DFT results

* cubic Ti2MoMn intermetallic (Fm-3m, cubic), non-spin-polarized: DFT (r2SCAN) density 7.12 g/cm³, cohesive energy 4.51 eV/atom, states at Fermi level 1.608 per eV per atom
* CuFeRu2O6 (C2/m): r2SCAN+U density 6.18 g/cm³, energy above competing phases 283 meV/atom, states at Fermi level 0.28 per eV per atom
* triclinic NiSn2O5 (nickel tin oxide) (P-1, triclinic): r2SCAN+U+rVV10 density 6.87 g/cm³, energy above competing phases 88 meV/atom
* NiZrN2 (R-3m): DFT (r2SCAN) density 5.36 g/cm³, cohesive energy 5.72 eV/atom